Computed values

| formula | symmetry | case | method | remark | result |
|---|---|---|---|---|---|
| K<sub>2</sub>PdAu<sub>2</sub>(010) slab | Cmce, No. 64 | slab: large | RPBE | relaxed again to a volume 12% larger than its try's | adsorption energy of H by RPBE 0.05 eV; adsorption energy of CO by RPBE -0.93 eV; adsorption energy of H less that of CO by RPBE 0.98 eV |
| V<sub>2</sub>GeSiAs<sub>2</sub>(001) slab | P-4m2, No. 115 | slab: large | RPBE | - | adsorption energy of H by RPBE 0.08 eV; adsorption energy of OH by RPBE 0.46 eV; adsorption energy of H less that of OH by RPBE -0.39 eV |